Calculated properties

formula & space group & method & v_L (polycrystal) [km/s] & polycrystalline shear wave velocity [km/s] & elastic-constant Debye temperature T_D [K] & observed \\
\hline
Ga2BAl3N6 & P31m & PET-MAD-S 1.6 (machine-learned potential) & 9.391 & 5.585 & 859.4 & - \\
CsNbO3 & Pm-3m & MACE-MPA-0 (machine-learned potential) & 6.877 & 4.010 & 541.8 & - \\
Al3InP2AsSb & Pm & PET-OMat-S+D3(BJ) (machine-learned potential) & 5.374 & 2.965 & 340.1 & - \\
Na2Li4MnCl8 & I4/mmm & PBE & 4.304 & 2.380 & 287.4 & - \\
InN & F-43m & SevenNet-l3i5 (machine-learned potential) & 5.327 & 2.645 & 349.4 & InN (wurtzite, P63mc): Debye temperature = 660 K (calorimetric, calorimetry) \\
normal spinel Zn2SnO4 & Fd-3m & r²SCAN+D3(BJ)-ATM & 6.193 & 2.877 & 428.1 & - \\
Sn3SiGe4 & P-43m & PBEsol & 4.453 & 2.582 & 286.0 & - \\
InGa2AsP2 & Cc & PET-OMat-S (machine-learned potential) & 4.996 & 2.897 & 334.1 & - \\
YSc3In2N6 & Pmmm & PBEsol & 7.604 & 4.441 & 636.4 & - \\
In4AsPSb2 & Pm & PET-OMat-S+D3(BJ) (machine-learned potential) & 3.818 & 2.079 & 220.2 & - \\
ordered In0.5Ga1.5BP3 & C2 & PBEsol & 6.652 & 3.905 & 496.8 & - \\
GaAl5Sb2As4 & Pmm2 & PET-MAD-S 1.6 (machine-learned potential) & 5.086 & 2.910 & 329.6 & - \\
ordered In0.75Ga0.25P0.5Sb0.5 & Fmm2 & PET-MAD-S 1.6 (machine-learned potential) & 4.158 & 2.280 & 247.7 & - \\
L12 LaPb3 & Pm-3m & PET-OMat-S (machine-learned potential) & 2.581 & 1.320 & 140.2 & - \\
rock-salt CdS & Fm-3m & r²SCAN+D4 & 4.766 & 2.497 & 305.7 & CdS (P63mc): longitudinal speed of sound = 4.5 km/s (single crystal, 300 K, piezoelectrically active mode); CdS (wurtzite, P63mc): transverse speed of sound = 1.84 km/s, Debye temperature = 220 K \\
Ga5PN3As & Cm & PET-MAD-S 1.6 (machine-learned potential) & 6.179 & 3.501 & 472.3 & - \\